First-principles data

[DFT-r2SCAN] Ga3Fe5Ge2(100) in C2/m: surface energy per unit area = 0.96 J m⁻²
[DFT-r2SCAN] Heusler AlPd2Sc(110) in Fm-3m: surface energy per unit area = 1.37 J m⁻²
[DFT-r2SCAN] IrVHf(110) in Cmcm: surface energy per unit area = 2.63 J m⁻²
[DFT-r2SCAN] Mg2OsCu3 in R-3m, (10-14) surface: surface energy per unit area = 1.67 J m⁻²
[DFT-r2SCAN] PtFeSb4(110) in P2/m: surface energy per unit area = 0.74 J m⁻²
[DFT-r2SCAN] Ba3SiO5(112) in I4/mcm (remark: may be polar): surface energy per unit area = 1.47 J m⁻²
[DFT-r2SCAN] Al4Pr3Si6(0001) in P-3m1: surface energy per unit area = 0.86 J m⁻²
[DFT-r2SCAN] Ga9Ag2Ca3(100) in Pmmn: surface energy per unit area = 0.91 J m⁻²
[DFT-r2SCAN] W8Ti8Tl7NaO40F8(11-1) in Cm: surface energy per unit area = 0.58 J m⁻²
[DFT-r2SCAN] Y3AgGa3 in C2/m, (001) surface: surface energy per unit area = 1.20 J m⁻²
[DFT-r2SCAN] BaCO3(12-32) in R3m: surface energy per unit area = 0.60 J m⁻²
[DFT-r2SCAN] Al3Pd2U(11-21) in P6/mmm: surface energy per unit area = 1.67 J m⁻²
[DFT-r2SCAN] Th2BiN2(101) in I4/mmm: surface energy per unit area = 0.93 J m⁻²
[DFT-r2SCAN] Al3Gd2(100) in Fdd2: surface energy per unit area = 1.27 J m⁻²
[r²SCAN+rVV10] Ho2Te3(103) in Fddd: surface energy per unit area = 0.54 J m⁻²
[DFT-r2SCAN] Ti3ZrCa24O32(111) in Pm-3m: surface energy per unit area = 1.78 J m⁻²
[DFT-r2SCAN] BaBiO4B(201) in Pnma: surface energy per unit area = 0.40 J m⁻²
[DFT-r2SCAN] ZrTi2Ga4 in I4/mmm, (112) surface: surface energy per unit area = 1.64 J m⁻²
[r²SCAN+rVV10] Ti5Na4O12(11-22) in P-3: surface energy per unit area = 1.11 J m⁻²
[r²SCAN+rVV10] Cu2HgSnTe3S in Cm, (010) surface: surface energy per unit area = 0.47 J m⁻²
[DFT-r2SCAN] Heusler AlHfNi2(331) in Fm-3m, no spin: surface energy per unit area = 2.14 J m⁻²
[r²SCAN+rVV10] Pb2SbI(10-17) in R-3m: surface energy per unit area = 0.37 J m⁻²
[DFT-r2SCAN] BaBi2Ta2O9 in I4/mmm, (101) surface: surface energy per unit area = 0.99 J m⁻²
[r²SCAN+rVV10] TlSbP2Se6(001) in P2_1: surface energy per unit area = 0.31 J m⁻²
[r²SCAN+rVV10] NaCs2SbCl6 double perovskite(100): surface energy per unit area = 0.24 J m⁻²
[r²SCAN+rVV10] AgCu4Sc5(105) in P4/mmm: surface energy per unit area = 1.56 J m⁻²
[DFT-r2SCAN] Zn3V2O8 in Cmce, (010) surface: surface energy per unit area = 0.75 J m⁻²
[DFT-r2SCAN] Mn4Zr3Si4(015) in Immm: surface energy per unit area = 2.01 J m⁻²
[DFT-r2SCAN] B20-type MnGe(210): surface energy per unit area = 1.00 J m⁻²
[DFT-r2SCAN] CaS3(100) in P-42_1m: surface energy per unit area = 0.34 J m⁻²
[DFT-PBEsol] Y12Cu5Sb in Immm, (101) surface: surface energy per unit area = 1.07 J m⁻²
[DFT-r2SCAN] SiCCl3F3(111) in P2_1/c: surface energy per unit area = 0.02 J m⁻²